PET-OMat-S (machine-learned potential) run on Ag2 Ce1 N2 (P-3m1) finished: elastic stiffness constant C44 = 52.03 GPa, Hill-averaged Poisson ratio = 0.315, longitudinal acoustic velocity (polycrystalline average) = 4.542 km s⁻¹, transverse elastic wave velocity in the polycrystal = 2.361 km s⁻¹, Debye temperature Θ_D from the average sound velocity = 315.7 K
r2SCAN+rVV10 run on Nb1 Se2 Te4 W2 (P3m1) finished: formation energy per atom = -0.38 eV/atom